Computed values

TASK run on Sc5GaTe4 [I4/m], neutral Te vacancy, 30-atom cell finished: density of states within about 0.4 eV of the Fermi level = 0.490 states/eV per atom
WC run on orthorhombic HgZnSeTe [Pmn2₁, orthorhombic], (110) slab, thickness t = 7.7 Å finished: ionization potential = 5.4 eV
HSE06 run on Zr2Ni2Sb, (100) film, about 10 Å thick (on the ordered crystal's own axes), with Cu for the outermost Ni finished: density of states within about 0.2 eV of the Fermi level = 0.418 states/eV per atom
HSE06 run on cubic ScHfIrCu [F4̄3m, cubic], (110) slab, thickness t = 4.5 Å finished: calculated band gap = 0.0 eV